Mg₃Zn₅O₈ (space group P3m1); PBE+D3(BJ); hole effective mass mh* harmonically averaged over directions: 0.859 m_0
ScTaCl8 (space group P2), +6.75% shear strain between [010] and [100]; GLLB-SC (remark: doubtful); hole effective mass mh* harmonically averaged over directions: 2.283 m_0
AlTaN₂O (space group C2/m), +0.8% equibiaxial strain in (001); DFT (PBEsol); hole effective mass mh* harmonically averaged over directions: 0.816 m_0; E_strain: 1.989 meV atom⁻¹; average in-plane stress (tensile positive): 3.578 GPa
Mn₂AlTaO₆ (space group Fm3̄m); DFT (PBEsol) (remark: not the ground state); hole effective mass mh* harmonically averaged over directions: 1.479 m_0; max. atomic spin moment ms: 4.538 μB
MgZnTe₂ (space group P3m1), +1.2% equibiaxial strain in (0001); DFT-LDA; hole effective mass mh* harmonically averaged over directions: 0.305 m_0; E_strain: 2.204 meV atom⁻¹; average in-plane stress (tensile positive): 0.953 GPa
In4SeS3 (space group P3m1); PBE+D3(BJ); hole effective mass mh* harmonically averaged over directions: 0.227 m_0; G_VRH: 15.70 GPa; Young's modulus (Voigt–Reuss–Hill average): 39.95 GPa; c11: 70.32 GPa; c12: 23.58 GPa
tungsten dinitride (WN₂) (space group Fd3̄m); DFT (PBE) (remark: doubtful); hole effective mass mh* harmonically averaged over directions: 0.353 m_0
27R-silicon carbide, ε_biax = +3% in the (0001) plane, all other strains zero; GFN1-xTB (tight binding); hole effective mass mh* harmonically averaged over directions: 0.763 m_0; E_strain: 31.03 meV atom⁻¹; average in-plane stress (tensile positive): 13.76 GPa [observed: unstrained SiC (4H, P63mc): hole mass = 1 m_e (density-of-states)]
PbGeSi₄N₈ (space group Pm); DFT (PBE); hole effective mass mh* harmonically averaged over directions: 1.563 m_0; G_VRH: 72.20 GPa; Young's modulus (Voigt–Reuss–Hill average): 187.4 GPa; Poisson's ratio (Voigt–Reuss–Hill average): 0.298; aggregate compressional wave velocity VP: 7.125 km s⁻¹
K₂CdF₂Br₂ (space group P4/mmm), with the lattice vectors of K₂CdF₂I₂; r2SCAN+rVV10; hole effective mass mh* harmonically averaged over directions: 1.342 m_0
Cs₂Mg₂SbBi (space group P4mm); DFT (PBE); hole effective mass mh* harmonically averaged over directions: 0.456 m_0; G_VRH: 10.56 GPa; Young's modulus (Voigt–Reuss–Hill average): 25.58 GPa; c11: 40.50 GPa; c12: 5.67 GPa
La₂YLuO₆ (space group P3m1); DFT (PBE) (remark: doubtful); hole effective mass mh* harmonically averaged over directions: 4.088 m_0
Ga₃AlP₃As (space group Cm), ε_biax = +3% in the (001) plane, all other strains zero; DFT (PBE); hole effective mass mh* harmonically averaged over directions: 0.169 m_0; E_strain: 19.47 meV atom⁻¹; average in-plane stress (tensile positive): 4.655 GPa
Zn₄SSeTe₂ (space group Pm); PBE+D3(BJ); hole effective mass mh* harmonically averaged over directions: 0.215 m_0
MgZn₄O₅ (space group I4̄m2), -1.5% equibiaxial strain in (100); DFT (PBE); hole effective mass mh* harmonically averaged over directions: 0.628 m_0; E_strain: 3.814 meV atom⁻¹; average in-plane stress (tensile positive): -3.097 GPa
ScCu₂InO₄ (space group C2/m), -3% equibiaxial strain in (001); DFT (PBE) (remark: doubtful); hole effective mass mh* harmonically averaged over directions: 2.882 m_0